tetragonal Ti2Ag5 in No. 139, (110) face, t_film = 8.2 Å; r2SCAN meta-GGA; near-Fermi-level density of states (DOS, window half-width ≈ 0.2 eV): 0.714 states/eV per atom
tetragonal ZrPd2Al5 in No. 139, (100) face, t_film = 8.2 Å; r2SCAN meta-GGA; near-Fermi-level density of states (DOS, window half-width ≈ 0.2 eV): 0.403 states/eV per atom
orthorhombic YAlC in No. 63; DFT (PBEsol); near-Fermi-level density of states (DOS, window half-width ≈ 0.2 eV): 0.136 states/eV per atom; Voigt–Reuss–Hill shear modulus: 76.21 GPa; E_Hill: 184.8 GPa; Poisson's ratio from the Hill-averaged bulk and shear moduli: 0.213; longitudinal sound velocity v_l (polycrystalline): 6.861 km/s; transverse acoustic velocity v_T in polycrystalline form: 4.144 km/s
trigonal Ca2Cu3 in No. 164, (11-20) face, t_film = 8.2 Å; r2SCAN meta-GGA; near-Fermi-level density of states (DOS, window half-width ≈ 0.2 eV): 0.541 states/eV per atom
orthorhombic Ta5NbMo6 in No. 71, (001) face, t_film = 6.8 Å; HSE06 hybrid DFT; near-Fermi-level density of states (DOS, window half-width ≈ 0.2 eV): 0.849 states/eV per atom
tetragonal V8Co in No. 139, (110) face, t_film = 12.3 Å; DFT-LDA; near-Fermi-level density of states (DOS, window half-width ≈ 0.2 eV): 1.195 states/eV per atom
tetragonal LaPd4In2 in No. 139; DFT (PBEsol); near-Fermi-level density of states (DOS, window half-width ≈ 0.2 eV): 0.461 states/eV per atom; Voigt–Reuss–Hill shear modulus: 35.04 GPa; E_Hill: 96.09 GPa; elastic modulus C11: 181.7 GPa; elastic modulus C12: 119.7 GPa; elastic modulus C13: 87.13 GPa
Au5Al in P-62m; r2SCAN-L (remark: doubtful: the k-mesh, or the interpolation on it, may be too coarse); near-Fermi-level density of states (DOS, window half-width ≈ 0.2 eV): 0.294 states/eV per atom
tetragonal AuSn5P4 in No. 139; DFT (PBEsol); near-Fermi-level density of states (DOS, window half-width ≈ 0.2 eV): 0.392 states/eV per atom
Zr5Zn4Ga in P4/mmm, (110) surface, 8.7 Å film; DFT-LDA; near-Fermi-level density of states (DOS, window half-width ≈ 0.2 eV): 0.927 states/eV per atom
cubic PuSb (plutonium monoantimonide) in No. 225, (001) face, t_film = 6.2 Å; HSE06 hybrid DFT; near-Fermi-level density of states (DOS, window half-width ≈ 0.2 eV): 0.089 states/eV per atom; electron spin polarization in an energy window around E_F: 79.75 %; maximum site-projected spin moment: 4.889 μB
tetragonal Ti3Ru2Pt in No. 123; HSE06 hybrid DFT; near-Fermi-level density of states (DOS, window half-width ≈ 0.2 eV): 0.556 states/eV per atom
Hf2MoRu in P4/mmm, (110) surface, 9.1 Å film; HSE06 hybrid DFT; near-Fermi-level density of states (DOS, window half-width ≈ 0.2 eV): 0.870 states/eV per atom
CoPt3Ni2 in C2/m, (100) surface, 19.4 Å film; DFT-LDA; near-Fermi-level density of states (DOS, window half-width ≈ 0.2 eV): 1.474 states/eV per atom; electron spin polarization in an energy window around E_F: -59.54 %; maximum site-projected spin moment: 1.868 μB
monoclinic CrRh2Te4 in No. 12, (001) face, t_film = 11.8 Å; r2SCAN meta-GGA; near-Fermi-level density of states (DOS, window half-width ≈ 0.2 eV): 0.607 states/eV per atom; electron spin polarization in an energy window around E_F: 21.66 %; maximum site-projected spin moment: 3.231 μB
tetragonal ordered Zr0.8Ti0.2C in No. 139, (110) face, t_film = 6.9 Å; r2SCAN meta-GGA; near-Fermi-level density of states (DOS, window half-width ≈ 0.2 eV): 0.148 states/eV per atom